Computed values

formula & space group & method & density ρ [g/cm^3] & nearest-neighbor distance averaged over all atoms [Å] & length of lattice vector a [Å] & avg. NN distance at the Cd site (6 neighbors) [Å] \\
\hline
cubic Cd3SrO4 & Pm-3m & hybrid DFT (HSE06) & 7.250 & 2.410 & 4.820 & 2.410 \\